r2SCAN+D3(BJ) predicts that C₂ZnN₂Se₂ [P2₁/c] has a volume of 19.2 Å³ per atom.
r2SCAN predicts that intermetallic GdScCu₄ [P2₁/m] (remark: doubtful: it includes the strain energy of another functional's geometry) has an energy of formation of -0.19 eV per atom.
r2SCAN predicts that Cd₃N₂ (cadmium nitride) [P-3m1] has an energy of formation of 0.54 eV per atom. When Cd3N2 (anti-Tl2O3 type, Ia-3) is measured, the formation enthalpy is 162 kJ/mol.
r2SCAN gives RbCoGaF6 [P-31c] a volume of 16.2 Å³ per atom.